We ran r2SCAN+U on trigonal USrKBr$_6$ (P$\bar{3}$1c) and found that its in-plane electron effective mass m*$_{ab}$ is 12 mₑ.

We ran r2SCAN meta-GGA on CaBiO2I (Cmcm) and found that its electron effective mass m$_e$* along the c direction is 0.40 mₑ, its electron effective mass along [100] is 0.47 mₑ and its electron effective mass m$_e$* along the b direction is 3.5 mₑ.

We ran r2SCAN+rVV10 on triclinic C$_{26}$H$_{24}$Cl$_6$Ga$_2$P$_2$ (P$\bar{1}$) and found that its electron effective mass along a direction 2° from [10$\bar{1}$] is 1.9 mₑ, its effective mass of electrons at an angle of 13° to the crystallographic b axis is 9.8 mₑ and its electron effective mass along a direction 20° from [1$\bar{1}$1] is 36 mₑ.

When monoclinic W$_2$ScYN$_6$ (C2/c) is calculated with r2SCAN meta-GGA, the electron effective mass along a direction 6° from [10$\bar{1}$] is 0.76 mₑ, the electron effective mass at 28° from the normal to the ab plane is 1.6 mₑ and the electron effective mass m$_e$* along the b direction is 3.0 mₑ.